Computed values

DFT-r2SCAN run on Ta8Nb2Hg4C5 (R-3m, rhombohedral), face: (1 0 13) finished: share of the equilibrium shape on {1 0 13} = 21 %